formula; case; method; remark; result
amorphous In-Ga-Zn oxide (In:Ga:Zn = 1:3:2); "Zn atom (bonded to 4 O; 3.43 Å from the defect) at an O vacancy holding two H (charge +2; as one H on metal and a hydroxyl; the missing O was bonded to 2 In, 1 Ga and 1 Zn; nearest metals Ga at 1.7 Å, In at 2.2 Å, Zn at 2.6 Å, In at 2.7 Å and Ga at 3.7 Å)"; LAK on r2SCAN geometries; "such values missed their lab check; a learned potential made the glass"; quadrupole coupling C_Q of ⁶⁷Zn 33.3 MHz
(101) surface of α-cristobalite SiO2 with a single-silanol density of 4.9 nm⁻²; "N atom (in C6H20InN3; bonded to 2 C and In; accepting an H bond from O) of reacted In(NMe2)3 (turned into C6H20InN3 (with H2 from the slab, on O)), adsorbate coverage of 0.61 per nm²"; r2SCAN ΔSCF on r2SCAN+rVV10 geometries; "its lab check passed, but had no case like this; other products may be lower"; core-level N 1s binding energy (from the vacuum level of the adsorbate-free surface, calibrated to one measured line) 404.08 eV
amorphous InZnO_x (In/Zn = 1/3); "Zn atom (bonded to 3 O; to 4 O without the defect; 2.98 Å from the defect) at interstitial H (charge -1; as a hydroxyl; nearest metals In at 2.3 Å, Zn at 2.4 Å, Zn at 2.6 Å, In at 2.7 Å and Zn at 2.7 Å)"; HSE06 on r2SCAN geometries; "such values missed their lab check; a learned potential made the glass; it may ionize in a larger cell; metals trap two of the electrons, and in HSE06 such forms are almost never as stable as charge +1"; quadrupole coupling C_Q of ⁶⁷Zn 20.6 MHz
gaseous TeMe(CF3)⁻; doublet, anion of: methyl(trifluoromethyl)tellurium; ωB97X-D3(BJ); -; zero-point energy 1.307 eV
ML NbOBr2 (structure type: NbOI2); with +2% biaxial strain applied, after relaxing an initially polar structure; PBEsol; not checked against measurements; "2D stress along the metal-oxygen chain axis (positive if tensile) 1.90 N/m; 2D stress along the halogen-bridged axis (positive if tensile) 1.38 N/m"
cyclo[CH2CH2CH2CHCH]* on Ir(211); -; detailed balance with unit sticking on RPBE//rev-vdW-DF2; the same calculation in rev-vdW-DF2 missed its lab check on binding energies; "log10 of the desorption rate constant in s⁻¹ (200 °C) 7.0; log10 of the desorption rate constant in s⁻¹ (300 °C) 8.8; log10 of the desorption rate constant in s⁻¹ (400 °C) 10.1"
gas-phase dissociation Sn(CH2Ph)Cl3 → SnCl3 + CH2Ph; -; B2GP-PLYP-D3(BJ)//ωB97X-D3(BJ); "not checked against measurements; spin-contaminated"; bond dissociation energy at 0 K 2.59 eV
bare platinum(111); inhibitor layer of butylphosphonic acid (bound by BuPO3H2 → PC4H10O3* + ½ H2), surface cell area 1.67 nm², 0.6 molecules nm⁻²; r2SCAN+rVV10; -; work function 4.94 eV
substitutional N at the O site in a-InGaZnO with In:Ga:Zn = 2:1:1; O site with Zn–O = 1.97 Å and In–O = 2.16, 2.18, 2.26 Å before defect formation; r²SCAN; "a learned potential made the glass; not checked against measurements, and a related check on crystals missed; one site in one model"; "reaction energy of filling the O vacancy (negative if favourable) (from ½N2, charge 0 when empty and -1 when filled, Fermi level at the conduction band minimum) 0.49 eV; reaction energy of filling the O vacancy (negative if favourable) (from ½N2, charge +2 when empty and -1 when filled, Fermi level at the conduction band minimum) 1.07 eV"
film of SiO2 on (001) Si0.5Ge0.5 fully strained to Si; "interstitial H (charge -1; 4.5 Å into the amorphous SiO2 from the interface; nearest its centre are H at 0.0 Å, Si at 1.5 Å and O at 2.3 Å) in a stack"; PBEsol on HSE06 geometries; "atoms' shifts narrowly missed their lab check; one small model of the interface; the alloy is an ordered stand-in"; "initial-state Si 2p binding-energy shift caused by the defect (one atom 3.7 Å from the defect's centre) -0.38 eV; initial-state Si 2p binding-energy shift caused by the defect (one atom 3.8 Å from the defect's centre) -0.51 eV"
one boron atom incorporated on the silicon sublattice in the outermost plane of the silicon-terminated (10-12) face of TaSi2; -; rev-vdW-DF2; -; "height of B above the clean surface's top atoms -0.70 Å; displacement of B from the lattice site 0.74 Å; distance from B to the nearest Si 2.11 Å; distance from B to the nearest Ta 2.35 Å; Bader charge of B -1.10 e; largest displacement of a host atom 0.10 Å"
P21/c Hf0.5Zr0.5O2 co-doped with 6.25% La and 6.25% Al on the cation sublattice, charge-compensated by vacancies on 3.12% of O sites; 0 GPa, Hf14Zr14La2Al2O62 quasirandom supercell, single configuration; LDA; not checked against measurements; "shortest edge of the pseudocubic cell 5.073 Å; middle edge of the pseudocubic cell 5.152 Å; longest edge of the pseudocubic cell 5.231 Å"